A (10-10)-oriented surface of rhombohedral ZrVC2 (R-3m) (5.4 Å film) was studied in r2SCAN (remark: doubtful: it includes the strain energy of another functional's geometry), where its surface energy σ equals 3.19 J m⁻². Within PBEsol, a (010)-oriented surface of orthorhombic CoFe (Cmmm) (8.0 Å film) is found to have a workfunction of 5.03 eV. A (100)-oriented surface of tetragonal ordered MgSn0.5Si0.5N2 (I-4) (9.4 Å film) was studied in PBEsol, where its valence band maximum below the vacuum level equals 5.21 eV. The (11-20) surface of GaAlN2 (P3m1) (4.8 Å film) was studied in PBE, where its valence band maximum below the vacuum level equals 5.44 eV. Within PBEsol, monoclinic TaVP2O10 (Cm) is found to have a ΔE_f of -2.41 eV atom⁻¹. monoclinic Pt6CoIrSi8 (Cm) was studied in PBEsol, where its DOS within ~0.4 eV of E_F equals 0.240 states/eV per atom and its formation energy referenced to the Cm phases of Pt3IrSi4 and Pt3CoSi4 equals 3.405 meV per atom. Within rSCAN, monoclinic Ti3TaNbRu5 (Pm) (remark: doubtful: it includes the strain energy of another functional's geometry) is found to have a ΔE_f of -0.61 eV atom⁻¹. Within r2SCAN, rhombohedral ordered Hf0.25Ti0.75N (R-3m) is found to have a unit-cell parameter a of 3.058 Å and a c-axis length of 29.81 Å.